DFT results

B33 zirconium cobalt(010) surface / r2SCAN / vacuum work function: 3.8 eV
Ba2O (space group P4/nmm), (102) surface / r2SCAN+rVV10 / vacuum work function: 2.2 eV
Ca3Sc3AlSi2 (space group Fmmm), (001) surface / r2SCAN / vacuum work function: 2.3 eV
Pt6ZnAl (space group P4/mmm), (111) surface / r2SCAN / vacuum work function: 5.0 eV
Li8Ca (space group I4/mmm), (001) surface / r2SCAN / vacuum work function: 2.9 eV
Nb3Mo2Ge3C (space group P63/mcm), (11-22) surface / r2SCAN / vacuum work function: 4.3 eV
Mn2Fe3O2 (space group I4/mmm), (102) surface / r2SCAN / vacuum work function: 4.2 eV
W2NiRu(001) surface (space group Pmmn, No. 59), spin-paired calculation / r2SCAN / vacuum work function: 4.9 eV
YTi3TaN5(102) surface (space group Pmmn, No. 59) / PBEsol / vacuum work function: 3.0 eV
MgRhSn2(201) surface (space group Pnma, No. 62) / r2SCAN / vacuum work function: 3.9 eV
Zr3Ni(110) surface (space group I-42m, No. 121) / r2SCAN / vacuum work function: 3.5 eV
Zr4MoGe3 (space group I4/mcm), (210) surface / LDA / vacuum work function: 4.1 eV
L21 Ni2HfGa(331) surface, spin-paired calculation / r2SCAN / vacuum work function: 4.4 eV
La2Th3O(11-2) surface (space group C2/m, No. 12) / r2SCAN / vacuum work function: 3.4 eV
LaY2Si2Te(001) surface (space group Pmmn, No. 59) / r2SCAN / vacuum work function: 3.4 eV
RhIr3Si2(001) surface (space group P2_1/m, No. 11) / r2SCAN / vacuum work function: 5.0 eV
BaIr2GaAl(001) surface (space group P4/nmm, No. 129) / r2SCAN+rVV10 / vacuum work function: 2.4 eV
TiNi12Zn3(111) surface (space group Im-3m, No. 229) / r2SCAN / vacuum work function: 4.8 eV
ZrTaVCo3Sn2Bi(010) surface (space group Cm, No. 8), spin-paired calculation / r2SCAN / vacuum work function: 4.3 eV
orthorhombic perovskite CaOsO3(001) surface / r2SCAN / vacuum work function: 4.8 eV
Fe6CoGe(01-18) surface (space group R-3m, No. 166) / r2SCAN / vacuum work function: 4.7 eV
L12 MgAg3(111) surface / r2SCAN / vacuum work function: 4.3 eV
PdAg2S (space group Cmcm), (530) surface / r2SCAN / vacuum work function: 4.4 eV
Er3WN3(110) surface (space group P4/nmm, No. 129) / r2SCAN / vacuum work function: 3.0 eV
KCuAu4(221) surface (space group Cmmm, No. 65) / r2SCAN / vacuum work function: 3.9 eV
Pt3Al7(211) surface (space group Im-3m, No. 229) / r2SCAN / vacuum work function: 4.2 eV
Pt3InSn5(10-1) surface (space group C2/m, No. 12) / r2SCAN / vacuum work function: 4.3 eV
CsCl-type RhIn (space group Pm-3m), (110) surface / r2SCAN+rVV10 / vacuum work function: 4.8 eV
NbAl(010) surface (space group Cmmm, No. 65) / r2SCAN / vacuum work function: 4.0 eV
Ni8GeSi7 (space group P-1), (-111) surface, no spin / r2SCAN / vacuum work function: 4.7 eV
HfTi4N(10-1) surface (space group C2/c, No. 15) / r2SCAN / vacuum work function: 3.5 eV
Ti4WGe3(101) surface (space group I4/mcm, No. 140) / r2SCAN / vacuum work function: 4.0 eV